Relaxed structures from a DFT study of In at the coincidence interface of Ru(0001) with Ti-terminated TiN(111)

They can include metastable forms and reference structures, such as a clean host or a free molecule. Learned potentials proposed many of the starting structures, and made any amorphous part.

A periodic cell (InN39Ru95Ti52), relaxed in r2SCAN with the first 42 atoms held:
187
Lattice="10.8172 0 0 -5.4086 9.368 0 5.4086 -3.1227 22.3658" pbc="T T T"
N 11.245 -1.65 18.346
N 12.058 1.209 18.323
N 4.123 1.935 18.346
N 9.988 3.342 18.346
N 8.332 -2.351 18.398
N 14.12 -0.964 18.357
N 6.186 -0.238 18.398
N 9.146 0.509 18.357
N 7.038 2.648 18.37
N 2.091 4.081 18.357
N 4.997 4.837 18.37
N 7.913 5.509 18.37
N 0.021 6.216 18.398
Ti 4.906 -1.505 19.528
Ti 7.875 -0.608 19.528
Ti 10.822 0.037 19.503
Ti 2.873 0.724 19.503
Ti 5.772 1.468 19.542
Ti 11.661 2.865 19.503
Ti 6.649 4.332 19.535
Ti 9.567 5.004 19.542
Ti 1.758 5.74 19.528
Ti 4.608 6.523 19.542
Ti 12.869 -2.195 19.551
Ti 8.705 2.208 19.551
Ti 3.782 3.613 19.551
Ru 5.323 3.512 21.736
Ru 8.022 3.593 21.736
Ru 6.603 5.89 21.736
Ru 10.685 -1.152 21.754
Ru 13.416 -1.059 21.762
Ru 3.972 1.2 21.754
Ru 6.758 1.179 21.762
Ru 9.415 1.167 21.762
Ru 12.058 1.209 21.77
Ru 2.526 3.518 21.762
Ru 10.7 3.578 21.754
Ru 3.865 5.813 21.762
Ru 9.325 6.002 21.762
Ru 8.022 -1.197 21.864
Ru 5.342 -1.083 21.864
Ru 1.175 5.907 21.864
Ru 5.284 0.412 1.526
Ru 7.981 0.442 1.526
Ru 3.957 2.769 1.545
Ru 6.644 2.771 1.515
Ru -0.075 5.114 1.528
Ru 2.618 5.137 1.529
Ru 5.304 5.131 1.519
Ru 8.016 5.111 1.516
Ru -1.452 7.434 1.525
Ru 1.246 7.46 1.502
Ru 3.941 7.488 1.531
Ru 6.643 7.459 1.548
Ru 2.596 0.406 1.579
Ru 10.689 0.453 1.579
Ru 1.273 2.789 1.58
Ru 9.364 2.788 1.558
Ru 3.962 -0.361 3.646
Ru 6.655 -0.349 3.639
Ru 9.342 -0.339 3.65
Ru 5.31 1.992 3.636
Ru 8.004 2.004 3.636
Ru 3.961 4.349 3.641
Ru 6.656 4.343 3.639
Ru -1.448 4.356 3.639
Ru -2.808 6.68 3.637
Ru -0.092 6.686 3.638
Ru 2.603 6.692 3.645
Ru 5.295 6.685 3.645
Ru 1.242 -0.352 3.667
Ru -0.102 2.014 3.662
Ru 2.618 1.998 3.662
Ru 1.267 4.363 3.654
Ru 2.612 0.437 5.782
Ru 5.319 0.441 5.805
Ru 8.011 0.448 5.798
Ru 10.707 0.447 5.775
Ru 1.275 2.807 5.772
Ru 3.982 2.786 5.801
Ru 6.663 2.799 5.795
Ru 9.365 2.805 5.801
Ru -0.082 5.145 5.795
Ru 2.611 5.128 5.824
Ru 5.321 5.121 5.818
Ru 7.998 5.138 5.793
Ru -1.453 7.462 5.803
Ru 1.257 7.473 5.816
Ru 3.955 7.479 5.823
Ru 6.653 7.454 5.806
Ru 10.764 2.035 7.828
Ru 3.96 -0.344 7.9
Ru 6.682 -0.323 7.926
Ru 9.364 -0.301 7.924
Ru 12.051 -0.336 7.859
Ru 2.632 1.999 7.862
Ru 5.344 2.005 7.908
Ru 8.013 2.018 7.864
Ru 3.976 4.329 7.923
Ru 1.254 4.354 7.949
Ru 9.367 4.416 7.86
Ru -0.099 6.702 7.934
Ru 2.619 6.694 7.936
Ru 5.302 6.68 7.926
Ru 7.995 6.697 7.92
Ru 6.678 4.349 7.966
Ru 2.568 0.421 9.94
Ru 5.319 0.394 10.049
Ru 10.754 0.489 9.974
Ru 4.017 2.67 10.048
Ru 1.456 2.804 10.037
Ru 1.293 7.489 10.049
Ru 8.01 0.45 10.109
Ru 6.656 2.786 10.1
In 9.472 2.929 10.074
Ru 2.634 5.147 10.057
Ru 5.299 5.098 10.087
Ru 7.943 5.244 10.128
Ru 0.029 5.276 10.133
Ru -1.472 7.491 10.066
Ru 6.567 7.517 10.056
Ru 3.919 7.552 10.064
Ti 5.014 -1.444 12.319
Ti 7.878 -0.762 12.339
Ti 10.801 -0.106 12.304
Ti 2.966 0.785 12.298
Ti 5.818 1.473 12.295
Ti 0.729 2.893 12.333
Ti 3.719 3.651 12.286
Ti 6.651 4.318 12.303
Ti 9.515 5.061 12.303
Ti 1.624 5.782 12.339
Ti 4.586 6.445 12.283
Ti 7.515 7.187 12.301
Ti 8.636 2.077 12.431
N 12.504 -0.478 13.432
N 2.454 2.433 13.447
N 9.551 -1.231 13.491
N 4.573 0.247 13.474
N 7.442 0.924 13.521
N 10.362 1.628 13.458
N 5.371 3.145 13.469
N 8.29 3.819 13.484
N 0.384 4.567 13.493
N 3.303 5.303 13.488
N 6.25 6.005 13.466
N -1.649 6.722 13.492
N 1.233 7.44 13.517
Ti 12.039 1.193 14.635
Ti 11.232 -1.687 14.677
Ti 3.324 -0.957 14.666
Ti 6.218 -0.239 14.687
Ti 9.138 0.464 14.693
Ti 4.137 1.933 14.674
Ti 7.031 2.64 14.7
Ti 9.961 3.353 14.691
Ti 2.065 4.085 14.671
Ti 4.973 4.823 14.676
Ti 7.903 5.506 14.678
Ti -0.003 6.239 14.69
Ti 2.9 6.966 14.687
N 12.898 -2.163 15.912
N 4.979 -1.444 15.938
N 7.885 -0.724 15.945
N 10.812 -0.004 15.908
N 2.898 0.726 15.898
N 5.794 1.444 15.931
N 8.713 2.155 15.925
N 11.634 2.88 15.903
N 3.73 3.617 15.914
N 6.642 4.33 15.924
N 9.558 5.036 15.928
N 1.656 5.768 15.941
N 4.574 6.494 15.926
Ti 6.646 -1.916 17.202
Ti 9.562 -1.193 17.17
Ti 12.483 -0.473 17.154
Ti 4.562 0.243 17.171
Ti 7.465 0.967 17.173
Ti 10.39 1.675 17.159
Ti 2.479 2.415 17.153
Ti 5.381 3.136 17.16
Ti 8.313 3.831 17.166
Ti 0.411 4.567 17.172
Ti 3.327 5.299 17.165
Ti 6.245 6.021 17.159
Ti 9.144 6.719 17.163

A periodic cell (InN39Ru95Ti52), relaxed in r2SCAN with the first 42 atoms held:
187
Lattice="10.8172 0 0 -5.4086 9.368 0 5.4086 -3.1227 22.3658" pbc="T T T"
N 11.245 -1.65 18.346
N 12.058 1.209 18.323
N 4.123 1.935 18.346
N 9.988 3.342 18.346
N 8.332 -2.351 18.398
N 14.12 -0.964 18.357
N 6.186 -0.238 18.398
N 9.146 0.509 18.357
N 7.038 2.648 18.37
N 2.091 4.081 18.357
N 4.997 4.837 18.37
N 7.913 5.509 18.37
N 0.021 6.216 18.398
Ti 4.906 -1.505 19.528
Ti 7.875 -0.608 19.528
Ti 10.822 0.037 19.503
Ti 2.873 0.724 19.503
Ti 5.772 1.468 19.542
Ti 11.661 2.865 19.503
Ti 6.649 4.332 19.535
Ti 9.567 5.004 19.542
Ti 1.758 5.74 19.528
Ti 4.608 6.523 19.542
Ti 12.869 -2.195 19.551
Ti 8.705 2.208 19.551
Ti 3.782 3.613 19.551
Ru 5.323 3.512 21.736
Ru 8.022 3.593 21.736
Ru 6.603 5.89 21.736
Ru 10.685 -1.152 21.754
Ru 13.416 -1.059 21.762
Ru 3.972 1.2 21.754
Ru 6.758 1.179 21.762
Ru 9.415 1.167 21.762
Ru 12.058 1.209 21.77
Ru 2.526 3.518 21.762
Ru 10.7 3.578 21.754
Ru 3.865 5.813 21.762
Ru 9.325 6.002 21.762
Ru 8.022 -1.197 21.864
Ru 5.342 -1.083 21.864
Ru 1.175 5.907 21.864
Ru 5.277 0.411 1.528
Ru 7.973 0.44 1.525
Ru 3.95 2.766 1.547
Ru 6.638 2.769 1.519
Ru 9.355 2.785 1.543
Ru -0.084 5.111 1.526
Ru 2.611 5.134 1.526
Ru 5.297 5.129 1.518
Ru 8.008 5.108 1.518
Ru -1.459 7.43 1.525
Ru 1.237 7.458 1.498
Ru 3.934 7.486 1.526
Ru 6.636 7.457 1.543
Ru 2.588 0.404 1.579
Ru 10.683 0.45 1.594
Ru 1.265 2.786 1.58
Ru 3.95 -0.366 3.644
Ru 6.637 -0.351 3.639
Ru 9.327 -0.343 3.643
Ru 5.3 1.988 3.641
Ru 7.988 2.001 3.644
Ru 3.95 4.342 3.642
Ru 6.644 4.337 3.641
Ru -1.464 4.351 3.638
Ru 1.252 4.358 3.647
Ru -2.82 6.67 3.636
Ru -0.108 6.678 3.636
Ru 2.585 6.685 3.636
Ru 5.282 6.678 3.645
Ru 1.228 -0.356 3.665
Ru -0.118 2.013 3.664
Ru 2.604 1.994 3.665
Ru 2.598 0.436 5.77
Ru 5.296 0.438 5.809
Ru 10.687 0.448 5.789
Ru 7.979 0.456 5.793
Ru 1.254 2.797 5.769
Ru 3.954 2.773 5.811
Ru 6.656 2.783 5.821
Ru 9.329 2.807 5.785
Ru -0.118 5.132 5.81
Ru 2.596 5.126 5.809
Ru 5.295 5.122 5.819
Ru 7.99 5.126 5.812
Ru 6.632 7.44 5.786
Ru -1.475 7.455 5.807
Ru 1.23 7.466 5.808
Ru 3.935 7.454 5.79
Ru 9.312 -0.358 7.841
Ru 12.05 -0.367 7.816
Ru 10.703 2.077 7.832
Ru 3.93 -0.351 7.891
Ru 6.649 -0.334 7.925
Ru 2.592 1.979 7.89
Ru 5.315 1.997 7.923
Ru 8.033 2.017 7.945
Ru 1.244 4.347 7.902
Ru 3.95 4.317 7.918
Ru 6.645 4.342 7.95
Ru 9.34 4.368 7.918
Ru -0.129 6.695 7.932
Ru 2.587 6.684 7.919
Ru 5.268 6.684 7.941
Ru 7.962 6.694 7.919
Ru 2.592 0.388 9.97
Ru 5.273 0.371 10.039
In 10.649 0.554 9.984
Ru 1.364 2.864 10.018
Ru 2.606 5.125 10.03
Ru 7.911 0.453 10.107
Ru 3.963 2.672 10.061
Ru 6.703 2.786 10.094
Ru 9.374 2.946 10.116
Ru 5.269 5.089 10.079
Ru -0.044 5.16 10.069
Ru 7.955 5.181 10.079
Ru 3.851 7.449 10.094
Ru -1.508 7.481 10.062
Ru 1.239 7.479 10.051
Ru 6.565 7.453 10.083
Ti 5.019 -1.436 12.322
Ti 7.898 -0.749 12.338
Ti 2.988 0.791 12.308
Ti 5.849 1.479 12.285
Ti 8.687 2.146 12.308
Ti 0.717 2.917 12.328
Ti 3.724 3.653 12.288
Ti 6.649 4.325 12.298
Ti 9.519 5.046 12.285
Ti 1.636 5.793 12.319
Ti 4.597 6.448 12.289
Ti 7.531 7.186 12.3
Ti 10.845 -0.126 12.468
N 2.462 2.438 13.446
N 9.559 -1.232 13.508
N 12.534 -0.479 13.47
N 4.592 0.252 13.477
N 7.463 0.94 13.505
N 10.375 1.637 13.46
N 5.385 3.147 13.461
N 8.299 3.824 13.473
N 0.39 4.579 13.483
N 3.308 5.313 13.485
N 6.266 6.004 13.472
N -1.636 6.722 13.489
N 1.244 7.446 13.51
Ti 11.243 -1.693 14.703
Ti 3.326 -0.957 14.668
Ti 6.223 -0.242 14.682
Ti 9.136 0.483 14.695
Ti 12.066 1.21 14.667
Ti 4.155 1.937 14.672
Ti 7.044 2.636 14.682
Ti 9.972 3.347 14.675
Ti 2.071 4.093 14.669
Ti 4.984 4.821 14.677
Ti 7.917 5.517 14.682
Ti 0.002 6.239 14.683
Ti 2.914 6.979 14.687
N 12.91 -2.165 15.921
N 4.989 -1.442 15.938
N 7.89 -0.718 15.943
N 10.816 0.002 15.915
N 2.91 0.729 15.906
N 5.806 1.449 15.926
N 8.718 2.161 15.919
N 11.64 2.889 15.907
N 3.736 3.618 15.912
N 6.649 4.328 15.919
N 9.566 5.038 15.926
N 1.66 5.772 15.937
N 4.576 6.49 15.933
Ti 6.651 -1.916 17.202
Ti 9.563 -1.191 17.176
Ti 12.487 -0.473 17.16
Ti 4.564 0.246 17.168
Ti 7.468 0.968 17.165
Ti 10.392 1.678 17.161
Ti 2.484 2.419 17.155
Ti 5.384 3.138 17.16
Ti 8.315 3.831 17.158
Ti 0.411 4.566 17.17
Ti 3.328 5.299 17.164
Ti 6.25 6.019 17.159
Ti 9.153 6.722 17.168

A periodic cell (InN39Ru95Ti52), relaxed in r2SCAN with the first 42 atoms held:
187
Lattice="10.8172 0 0 -5.4086 9.368 0 5.4086 -3.1227 22.3658" pbc="T T T"
N 11.245 -1.65 18.346
N 12.058 1.209 18.323
N 4.123 1.935 18.346
N 9.988 3.342 18.346
N 8.332 -2.351 18.398
N 14.12 -0.964 18.357
N 6.186 -0.238 18.398
N 9.146 0.509 18.357
N 7.038 2.648 18.37
N 2.091 4.081 18.357
N 4.997 4.837 18.37
N 7.913 5.509 18.37
N 0.021 6.216 18.398
Ti 4.906 -1.505 19.528
Ti 7.875 -0.608 19.528
Ti 10.822 0.037 19.503
Ti 2.873 0.724 19.503
Ti 5.772 1.468 19.542
Ti 11.661 2.865 19.503
Ti 6.649 4.332 19.535
Ti 9.567 5.004 19.542
Ti 1.758 5.74 19.528
Ti 4.608 6.523 19.542
Ti 12.869 -2.195 19.551
Ti 8.705 2.208 19.551
Ti 3.782 3.613 19.551
Ru 5.323 3.512 21.736
Ru 8.022 3.593 21.736
Ru 6.603 5.89 21.736
Ru 10.685 -1.152 21.754
Ru 13.416 -1.059 21.762
Ru 3.972 1.2 21.754
Ru 6.758 1.179 21.762
Ru 9.415 1.167 21.762
Ru 12.058 1.209 21.77
Ru 2.526 3.518 21.762
Ru 10.7 3.578 21.754
Ru 3.865 5.813 21.762
Ru 9.325 6.002 21.762
Ru 8.022 -1.197 21.864
Ru 5.342 -1.083 21.864
Ru 1.175 5.907 21.864
Ru 5.263 0.409 1.526
Ru 7.958 0.439 1.525
Ru 3.937 2.768 1.543
Ru 6.625 2.769 1.52
Ru 9.342 2.785 1.544
Ru -0.098 5.112 1.532
Ru 2.595 5.136 1.532
Ru 5.282 5.128 1.516
Ru 7.996 5.108 1.518
Ru -1.473 7.431 1.536
Ru 1.224 7.456 1.505
Ru 3.919 7.485 1.537
Ru 2.571 0.404 1.586
Ru 10.668 0.447 1.586
Ru 1.251 2.787 1.587
Ru 6.62 7.457 1.552
Ru 3.933 -0.371 3.637
Ru 6.613 -0.351 3.644
Ru 9.289 -0.349 3.641
Ru 5.276 1.985 3.644
Ru 7.963 1.999 3.643
Ru -1.489 4.346 3.64
Ru 3.924 4.34 3.641
Ru 6.618 4.333 3.645
Ru -2.836 6.666 3.635
Ru 2.564 6.689 3.648
Ru 5.246 6.672 3.636
Ru 1.199 -0.355 3.681
Ru -0.147 2.02 3.657
Ru 2.579 2.003 3.657
Ru 1.225 4.35 3.657
Ru -0.136 6.681 3.65
Ru 2.577 0.444 5.729
Ru 10.616 0.456 5.721
Ru 6.592 7.419 5.734
Ru 5.254 0.431 5.818
Ru 7.948 0.439 5.819
Ru 1.204 2.782 5.793
Ru 3.921 2.779 5.804
Ru 6.608 2.785 5.822
Ru 9.302 2.802 5.802
Ru -0.161 5.13 5.81
Ru 2.563 5.122 5.811
Ru 5.252 5.116 5.814
Ru 7.952 5.124 5.811
Ru -1.519 7.463 5.825
Ru 1.197 7.465 5.819
Ru 3.899 7.465 5.829
Ru 3.909 -0.351 7.936
In 11.945 -0.356 7.927
Ru 6.58 -0.335 7.942
Ru 2.57 2.022 7.886
Ru 5.256 1.992 7.935
Ru 7.963 2.021 7.931
Ru 10.628 2.067 7.897
Ru 1.196 4.349 7.897
Ru 3.903 4.312 7.928
Ru 9.282 4.371 7.92
Ru -0.181 6.693 7.938
Ru 2.531 6.671 7.943
Ru 7.944 6.653 7.936
Ru 9.232 -0.344 7.956
Ru 6.59 4.348 7.963
Ru 5.194 6.614 7.96
Ru 1.215 2.789 9.941
Ru 2.428 0.402 10.103
Ru 5.202 0.372 10.079
Ru 7.878 0.449 10.06
Ru 10.485 0.588 10.122
Ru 3.891 2.676 10.069
Ru 6.624 2.786 10.102
Ru 9.354 2.9 10.066
Ru 2.523 5.082 10.08
Ru 5.205 5.061 10.104
Ru -0.109 5.161 10.066
Ru 7.905 5.169 10.104
Ru -1.55 7.466 10.082
Ru 1.168 7.479 10.069
Ru 3.795 7.492 10.083
Ru 6.463 7.466 10.201
Ti 5.031 -1.438 12.335
Ti 7.929 -0.756 12.335
Ti 10.905 -0.106 12.32
Ti 3.031 0.784 12.318
Ti 5.867 1.48 12.29
Ti 8.731 2.11 12.289
Ti 0.77 2.902 12.307
Ti 3.766 3.659 12.303
Ti 6.678 4.322 12.306
Ti 9.532 5.046 12.289
Ti 1.659 5.8 12.324
Ti 4.621 6.456 12.294
Ti 7.535 7.194 12.303
N 2.492 2.441 13.442
N 9.597 -1.214 13.484
N 12.561 -0.473 13.482
N 4.622 0.247 13.501
N 7.494 0.936 13.488
N 10.413 1.642 13.456
N 5.41 3.144 13.471
N 8.323 3.814 13.465
N 0.408 4.573 13.47
N 3.33 5.317 13.49
N 6.278 6.005 13.474
N -1.621 6.72 13.496
N 1.263 7.454 13.511
Ti 11.255 -1.685 14.691
Ti 3.358 -0.962 14.682
Ti 6.253 -0.24 14.686
Ti 9.171 0.481 14.67
Ti 12.086 1.211 14.654
Ti 4.175 1.938 14.681
Ti 7.071 2.632 14.675
Ti 9.986 3.359 14.672
Ti 2.087 4.098 14.665
Ti 5.001 4.823 14.686
Ti 7.931 5.518 14.685
Ti 0.023 6.24 14.684
Ti 2.924 6.979 14.687
N 12.916 -2.165 15.92
N 5.003 -1.442 15.941
N 7.91 -0.715 15.939
N 10.828 0.004 15.906
N 2.921 0.729 15.907
N 5.822 1.449 15.927
N 8.734 2.159 15.912
N 11.652 2.887 15.9
N 3.746 3.619 15.915
N 6.662 4.327 15.92
N 9.578 5.037 15.924
N 1.673 5.772 15.938
N 4.59 6.496 15.929
Ti 6.654 -1.916 17.2
Ti 9.568 -1.189 17.17
Ti 12.491 -0.472 17.154
Ti 4.569 0.247 17.17
Ti 7.477 0.97 17.163
Ti 10.396 1.677 17.154
Ti 2.489 2.418 17.157
Ti 5.393 3.138 17.159
Ti 8.32 3.83 17.157
Ti 0.418 4.565 17.168
Ti 3.335 5.301 17.162
Ti 6.255 6.02 17.163
Ti 9.157 6.717 17.166

A slab (InN39Ru95Ti52, net moment 8.2 μB), relaxed in r2SCAN with the first 42 atoms held:
187
Lattice="10.8172 0 0 -5.4086 9.368 0 0 0 33.02" pbc="T T F"
N 9.146 0.509 12.517
N 1.241 1.209 12.483
N 4.123 1.935 12.506
N 7.038 2.648 12.53
N -0.829 3.342 12.506
N 2.091 4.081 12.517
N 4.997 4.837 12.53
N -2.904 5.509 12.53
N 5.836 7.718 12.506
N -2.106 8.404 12.517
N 0.021 6.216 12.559
N 2.923 7.017 12.559
N 0.777 9.129 12.559
Ti 0.005 0.037 13.664
Ti 2.873 0.724 13.664
Ti 5.772 1.468 13.702
Ti 8.705 2.208 13.712
Ti 0.844 2.865 13.664
Ti 3.782 3.613 13.712
Ti 6.649 4.331 13.696
Ti -1.25 5.003 13.702
Ti 1.758 5.74 13.688
Ti 4.608 6.523 13.702
Ti -3.357 7.173 13.712
Ti -0.503 7.863 13.688
Ti 2.466 8.76 13.688
Ru 1.241 1.209 15.93
Ru 3.972 1.2 15.915
Ru 6.758 1.179 15.923
Ru 9.415 1.167 15.922
Ru 2.525 3.518 15.922
Ru 5.323 3.512 15.897
Ru -0.117 3.578 15.915
Ru 8.022 3.593 15.897
Ru 3.865 5.813 15.923
Ru 6.602 5.89 15.897
Ru -1.492 6.002 15.923
Ru 5.276 8.216 15.915
Ru -2.811 8.309 15.922
Ru 1.175 5.907 16.024
Ru 2.613 8.171 16.024
Ru -0.067 8.285 16.024
Ti 10.809 0.005 6.503
Ti 2.908 0.73 6.503
Ti 5.818 1.448 6.503
Ti 8.728 2.169 6.502
Ti 0.822 2.892 6.503
Ti 3.737 3.613 6.502
Ti 6.649 4.332 6.5
Ti -1.256 5.054 6.503
Ti 1.656 5.774 6.507
Ti 4.568 6.492 6.503
Ti -3.335 7.213 6.502
Ti -0.422 7.935 6.507
Ti 2.487 8.654 6.508
N 4.569 0.247 7.622
N 7.478 0.968 7.622
N -0.425 1.689 7.617
N 2.49 2.412 7.617
N 5.4 3.132 7.618
N 8.313 3.849 7.618
N 0.41 4.572 7.622
N 3.322 5.296 7.622
N 6.236 6.013 7.618
N -1.669 6.731 7.622
N 1.241 7.454 7.625
N 4.152 8.175 7.622
N -3.75 8.894 7.617
Ti 9.142 0.491 8.828
Ti 1.241 1.209 8.821
Ti 4.154 1.928 8.83
Ti 7.062 2.649 8.828
Ti -0.838 3.372 8.83
Ti 2.078 4.093 8.828
Ti 4.987 4.816 8.828
Ti -2.917 5.53 8.828
Ti -0.004 6.252 8.837
Ti 2.905 6.977 8.837
Ti 5.816 7.695 8.83
Ti -2.088 8.41 8.828
Ti 0.822 9.133 8.837
N 10.809 0.006 10.068
N 2.907 0.728 10.069
N 5.812 1.45 10.081
N 8.722 2.166 10.074
N 0.824 2.892 10.069
N 3.738 3.619 10.074
N 6.649 4.332 10.078
N -1.254 5.047 10.081
N 1.66 5.777 10.089
N 4.573 6.498 10.081
N -3.329 7.209 10.074
N -0.421 7.93 10.089
N 2.484 8.656 10.089
Ti 4.563 0.242 11.334
Ti 7.467 0.97 11.332
Ti -0.428 1.681 11.322
Ti 2.484 2.419 11.323
Ti 5.387 3.138 11.325
Ti 8.314 3.835 11.324
Ti 0.416 4.57 11.335
Ti 3.329 5.304 11.333
Ti 6.246 6.021 11.324
Ti -1.666 6.72 11.333
Ti 4.15 8.183 11.334
Ti -3.742 8.895 11.322
Ti 1.24 7.454 11.361
Ru -0.113 2.003 18.041
Ru 2.603 1.983 18.043
Ru 6.647 4.334 18.033
Ru 5.323 1.983 18.057
Ru 8.021 2.007 18.057
Ru 1.228 4.331 18.072
Ru 3.949 4.306 18.057
Ru -1.475 4.36 18.057
Ru 2.587 6.647 18.109
Ru -2.845 6.682 18.053
Ru -0.135 6.691 18.11
Ru 5.276 6.652 18.054
Ru -4.18 9.012 18.059
Ru -1.46 9.026 18.071
Ru 1.264 9.027 18.111
Ru 3.949 9.008 18.072
Ru 1.239 1.208 20.155
Ru 3.947 1.215 20.182
Ru 6.66 1.222 20.177
Ru 9.359 1.214 20.181
Ru 2.594 3.543 20.165
Ru 5.301 3.547 20.167
Ru -0.124 3.551 20.167
Ru 7.999 3.557 20.167
Ru -1.485 5.895 20.173
Ru 1.231 5.887 20.195
Ru 3.95 5.875 20.172
Ru 6.641 5.891 20.179
Ru -2.825 8.238 20.166
Ru -0.114 8.247 20.193
Ru 2.6 8.233 20.193
Ru 5.3 8.228 20.168
Ru -0.109 1.991 22.327
Ru 2.585 1.988 22.327
Ru 5.291 1.988 22.338
Ru 8.006 1.99 22.338
Ru -1.469 4.334 22.327
Ru 1.236 4.329 22.327
Ru 3.941 4.329 22.327
Ru 6.646 4.337 22.326
Ru -2.822 6.681 22.331
Ru -0.117 6.675 22.329
Ru 2.591 6.672 22.329
Ru 5.291 6.677 22.33
Ru -4.173 9.019 22.344
Ru -1.471 9.018 22.329
Ru 1.238 9.021 22.327
Ru 3.948 9.017 22.33
Ru 1.237 1.198 24.449
Ru -2.83 8.242 24.446
Ru 5.307 8.241 24.448
Ru 3.936 1.207 24.483
Ru 6.646 1.213 24.463
Ru 9.357 1.206 24.484
Ru -0.118 3.555 24.462
Ru 2.591 3.556 24.461
Ru 5.297 3.551 24.463
Ru 7.995 3.551 24.463
Ru -1.466 5.89 24.46
Ru 1.236 5.893 24.466
Ru 3.939 5.889 24.46
Ru 6.646 5.898 24.481
Ru -0.11 8.236 24.463
Ru 2.584 8.235 24.464
Ru 5.276 1.983 26.521
Ru 8.013 1.981 26.519
Ru -0.154 2.061 26.528
Ru 2.629 2.063 26.526
Ru -1.474 4.329 26.504
Ru 1.236 4.323 26.504
Ru 3.95 4.329 26.503
Ru 6.645 4.353 26.519
Ru -2.779 6.604 26.527
Ru 5.252 6.605 26.527
Ru -0.126 6.682 26.504
Ru 2.598 6.678 26.505
Ru -1.387 9.016 26.525
Ru 1.24 9.023 26.502
Ru 3.862 9.015 26.526
In -4.171 9.017 27.057
